Computed values

Within EAM (force field), Al4Co3 (space group Cm) (remark: without LO-TO splitting) is found to have a highest zone-center phonon of 316 cm⁻¹.

GaAl4P5 (space group Imm2) was studied in MACE-MPA-0+D3(BJ) (machine-learned potential) (remark: without LO-TO splitting), where its highest zone-center phonon equals 455 cm⁻¹.

Within PET-OMat-S (machine-learned potential), Co2VTiSi2 (space group P2_1/m) (remark: without LO-TO splitting) is found to have a highest zone-center phonon of 440 cm⁻¹.

MoGeSi (space group I4mm) was studied in PET-OMat-S (machine-learned potential) (remark: without LO-TO splitting), where its highest zone-center phonon equals 336 cm⁻¹.

Within PET-MAD-S 1.6 (machine-learned potential), BeGeAs2 (space group P3m1) (remark: without LO-TO splitting) is found to have a highest zone-center phonon of 525 cm⁻¹.

TiBrCl (space group P4/nmm) was studied in SevenNet-l3i5 (machine-learned potential) (remark: without LO-TO splitting), where its highest zone-center phonon equals 228 cm⁻¹.

Within MACE-MPA-0 (machine-learned potential), Mn2CaPAs (space group P3m1) (remark: without LO-TO splitting) is found to have a highest zone-center phonon of 328 cm⁻¹.

PtPd2Bi3 (space group R-3c) was studied in GGA-PBEsol (remark: without LO-TO splitting), where its highest zone-center phonon equals 188 cm⁻¹.

MgSbSe3 (space group R-3) was studied in PET-MAD-S 1.6+D3(BJ) (machine-learned potential) (remark: without LO-TO splitting), where its highest zone-center phonon equals 264 cm⁻¹.

Within MACE-MPA-0 (machine-learned potential), CuCoSi2 (space group Pmn2_1) (remark: without LO-TO splitting) is found to have a highest zone-center phonon of 345 cm⁻¹.

Within GGA-PBEsol, Ga4AlP5 (space group I-4m2) (remark: without LO-TO splitting) is found to have a highest zone-center phonon of 455 cm⁻¹.

Al6CuPt2 (space group I4/mmm) was studied in SevenNet-0 (machine-learned potential) (remark: without LO-TO splitting), where its highest zone-center phonon equals 294 cm⁻¹.